Computed values

Q: What does DFT-r2SCAN give for MgTaPd6 [P4/mmm]?
A: The net magnetization is 0.00 μB/atom.

Q: What does r2SCAN+rVV10 give for a (11-20) slab of YbIn2 [P63/mmc]?
A: The surface energy per unit area is 1.05 J m-2.

Q: What does RPBE give for a (0001) slab of Th2Zn17 [R-3m]?
A: The ΔE_N (RPBE) is -1.16 eV.

Task: estimate the an optimally tuned hybrid (PBE-based, with a spin-orbit correction) result for triclinic WO3 [P-1].
Answer: offset of the lowest direct gap above the band gap, calculated with the optimally tuned hybrid 0.00 eV

Q: What does r2SCAN+rVV10 give for the (001) surface of BeIn2Se4 [I-42m]?
A: The surface energy per unit area is 0.57 J m-2.

Q: What does the study of a defect (r2SCAN+rVV10, against HSE06's band edges) give for a nickel interstitial defect in TlI-type SnS?
A: The formation energy of the defect with the Fermi level at mid-gap, under growth conditions that favour it is 0.93 eV and the ΔE_f of the interstitial (E_F at mid-gap, μ of the pure element) is 0.54 eV.

Q: What does DFT-r2SCAN give for YIr2P [I41/amd]?
A: The elongation of the Wulff shape is 1.12, the equilibrium morphology flatness is 1, the mean specific surface energy of the Wulff polyhedron is 1.49 J m-2, the formation energy at a particle size of 5 nm is -0.892 eV atom⁻¹ and the Wulff crystal sphericity is 0.93.

Task: estimate the DFT-HSE06 result for SrUF6 [Fm-3m].
Answer: theoretical energy band gap 3.62 eV

As measured, Co (hcp, P63/mmc) has a bulk modulus of 186 GPa.
Q: What does DFT-r2SCAN give for Co [Im-3m]?
A: The incompressibility is 209 GPa.

Q: What does DFT-HSE06 give for Ca3Zr2O7 [Cmcm]?
A: The theoretical energy band gap is 5.05 eV.

Q: What does DFT-r2SCAN give for AcAu2Cd4 [I4/mmm]?
A: The net magnetization is 0.00 μB/atom.

Task: estimate the r2SCAN0 result for Lu8Y7MnO24 [C2/m].
Answer: theoretical energy band gap 4.27 eV

Q: What does DFT-PBEsol give for La2BiTe [I41/amd]?
A: The shear modulus G is 29 GPa and the elastic modulus is 74 GPa.

Q: What does DFT-HSE06 give for CaAgP [P-62m]?
A: The theoretical energy band gap is 0.16 eV.

Q: What does DFT-r2SCAN give for CuCdAuSiSe2S2 [P21]?
A: The ρ_calc is 5.76 g/cm³, the formation energy with respect to competing phases is 64 meV atom⁻¹ and the atomization energy per atom is 3.47 eV atom⁻¹.

Q: What does r2SCAN+rVV10 give for Ni2HfGa [Fm-3m]?
A: The ρ_calc is 11.22 g/cm³, the formation energy with respect to competing phases is 51 meV atom⁻¹, the atomization energy per atom is 5.45 eV atom⁻¹ and the electronic density of states at the Fermi level N(E_F) is 0.68 per eV per atom.

Q: What does DFT-r2SCAN give for a (0 0 1) slab of TaCoNi2 [Amm2]?
A: The surface energy per unit area is 2.62 J m-2.

Task: estimate the r2SCAN+rVV10 result for CsAg2InS3 [P21/c].
Answer: ρ_calc 5.55 g/cm³, formation energy with respect to competing phases 19 meV atom⁻¹ and atomization energy per atom 3.43 eV atom⁻¹

Task: estimate the DFT-r2SCAN result for Pd14AgSb [I4/mmm].
Answer: net magnetization 0.00 μB/atom

Task: estimate the RPBE result for a (0 0 1) slab of W2OsAl2 [I4/mmm] (slab: large).
Answer: ΔE_H (RPBE) -0.76 eV, E_ads of OH (RPBE) -1.658 eV and DFT-RPBE adsorption energy of atomic hydrogen minus that of OH 0.90 eV

Q: What does DFT-r2SCAN give for a (1 0 1) slab of BaAl11 [I41/amd]?
A: The E_vac − E_F is 3.61 eV.

Task: estimate the DFT-r2SCAN result for a (1 1 0) slab of ordered Hf3Sn0.125Si1.875 [Imm2].
Answer: surface energy per unit area 2.10 J m-2

Q: What does r2SCANh give for La24LuIn7O48 [Cm]?
A: The theoretical energy band gap is 4.17 eV.

Task: estimate the DFT-r2SCAN result for a dilute P solute in β-WB [Cmcm].
Answer: enthalpy of solution of P 1.94 eV, P solution enthalpy at saturation 2.72 eV and ΔV per P atom 6.4 Å^3